Calculated properties

r2SCAN + spin-orbit coupling run on Ni5Co2Mn (Fmm2, No. 42) finished: magnetic anisotropy constant = 0.12 MJ/m³, magnetic anisotropy energy = 0.0079 meV per magnetic atom
r2SCAN run on Fe3ZnSr4O12 (Im-3m, No. 229) finished: spin wave stiffness = 348 meV Å², exchange stiffness = 6.3 pJ/m
G₀W₀@r2SCAN run on pyrochlore Y2Ti2O7 (Fd-3m), on the r2SCAN structure finished: calculated band gap = 4.59 eV
r2SCAN with HSE06 band edges run on BaZn3Sn4O12 (Im-3), Al on Zn's site, in the growth that favours it most (remark: further charges may be stable) finished: formation energy with Fermi level in mid gap = -0.13 eV
r2SCAN run on RuLa2Ca (C2/m, No. 12) finished: net magnetic moment = 0.01 μB per atom
HSE06 + spin-orbit coupling run on TiZrBa2S6 (R-3m, No. 166) finished: undoped Seebeck coefficient with scattering by density of states (300 K) = -924 μV/K
r2SCAN with HSE06 band edges run on WSb2O6 (P-1, No. 2), Sb_W, 2i site, fractional coordinates 0.27, 0.77, -0.0, growth regime where this defect forms most readily (remark: further charges may be stable) finished: formation energy with Fermi level in mid gap = 1.04 eV
r2SCAN run on SrCa3 (C2/m) finished: plasma frequency = 1.04 eV, rms Fermi velocity = 2.28 ×10⁵ m/s, resistivity times mean free path = 116 ×10⁻¹⁶ Ω m², lowest plasma frequency = 0.98 eV, highest plasma frequency = 1.08 eV, resistivity times mean free path along best axis = 105 ×10⁻¹⁶ Ω m²
r2SCAN with HSE06 band edges run on B-Ta2O5, Nb_Ta, optimal growth conditions for forming the defect (remark: further charges may be stable) finished: formation energy with Fermi level in mid gap = 0.11 eV
r2SCAN run on GaAg2BSe4 (I-4, No. 82) finished: rms displacement at 298 K (Se, c) = 0.126 Å, rms displacement at 298 K (Se, perpendicular to c) = 0.107 Å
r2SCAN run on Sc5Mg2Ni2Au (P4/mbm), 197Au Mössbauer spectrum finished: quadrupole splitting (Au) = 1.23 mm/s, field gradient Vzz (Au) = 11.6 ×10²¹ V/m², field gradient's asymmetry (Au) = 0.00
r2SCAN run on Ga8Pt6Mg (R-3, No. 148) finished: field gradient Vzz (Pt) = -7.74 ×10²¹ V/m², field gradient's asymmetry (Pt) = 0.12
r2SCAN+U+rVV10 run on Bi3Mn4O15N (P312, No. 149) finished: rms displacement along one axis at 298 K (Bi) = 0.075 Å, rms displacement along one axis at 298 K (Mn) = 0.065 Å, rms displacement along one axis at 298 K (N) = 0.115 Å, rms displacement along one axis at 298 K (O) = 0.111 Å
r2SCAN + spin-orbit coupling run on BaZr2F10 (C2/c), holes (remark: The holes are so heavy that they may hop rather than move in bands, which the calculation assumes) finished: highest power factor over relaxation time (300 K) = 3.1 ×10¹⁰ W/(m K² s)
r2SCAN+rVV10 run on Hg(NO3)I (Pnma) finished: field gradient Vzz (Hg) = -35.3 ×10²¹ V/m², field gradient's asymmetry (Hg) = 0.50, quadrupole coupling size (Hg) = 330 MHz, highest NQR line (Hg) = 172 MHz, field gradient Vzz (N) = 0.22 ×10²¹ V/m², field gradient's asymmetry (N) = 0.27
r2SCAN run on InAu3Sr2Ge4 (P-4m2, No. 115) finished: shear modulus = 22.2 GPa, universal anisotropy index = 0.17
r2SCAN run on GaAuNb (P21/m, No. 11), 197Au Mössbauer parameters finished: quadrupole splitting (Au) = 0.35 mm/s, field gradient Vzz (Au) = 3.33 ×10²¹ V/m², field gradient's asymmetry (Au) = 0.06
r2SCAN + spin-orbit coupling run on TlCrSnCl6 (P312) finished: orbital moments (spins along [0 1 −0.03], Cr) = -0.019 μB, orbital moments (spins along [210], Cr) = -0.019 μB
r2SCAN with HSE06 band edges run on ThRb2F6 (P-62m, No. 189), F_i, optimal growth conditions for forming the defect finished: formation energy with Fermi level at valence band top (charge +1) = 0.44 eV
r2SCAN run on Sc2AuAs (Cmcm), 197Au Mössbauer spectrum finished: quadrupole splitting (Au) = -3.95 mm/s, field gradient Vzz (Au) = -36.9 ×10²¹ V/m², field gradient's asymmetry (Au) = 0.23
r2SCAN+rVV10 run on BiTl2SbTe4 (P2/m, No. 10), 121Sb Mössbauer parameters finished: quadrupole coupling (Sb) = 0.36 mm/s, field gradient Vzz (Sb) = -0.82 ×10²¹ V/m², field gradient's asymmetry (Sb) = 0.82
r2SCAN with HSE06 band edges run on double perovskite NbInBa2O6, V_O (remark: further charges may be stable) finished: emission width at 300 K (hole capture at charge 0) = 0.68 eV
r2SCAN run on Pd7Co (Fm-3m, No. 225) finished: reflectance (450 nm) = 64 %, reflectance (550 nm) = 67 %, reflectance (633 nm) = 71 %, reflectance (650 nm) = 71 %
r2SCAN + spin-orbit coupling run on CsCrC2O6 (R-3, No. 148) finished: magnetic anisotropy constant = 0.0033 MJ/m³, magnetic anisotropy energy = 0.0029 meV per magnetic atom